Calculated properties

bixbyite-phase Y2O3(111) after hydroxylation, with 3.1 OH/nm² in bridging positions, surface Y atom (bonded to 5 O, and to O of the adsorbate; 1.2 Å below the adsorbate-free surface's top heavy atom) beside the adsorbed product of the step OH* + CF3COOH → O2CCF3* + H2O, coverage 0.52 per nm² by PBEsol ΔSCF on r2SCAN+rVV10 geometries (remark: its lab check passed, but had no case like this; its calibration, in a metal, may not carry over; the product may have lower forms; less sure for a transition metal in a compound) => binding energy Eb of the yttrium 3d5/2 level with respect to the vacuum level of the surface without adsorbates (calibrated to one measured line) 160.47 eV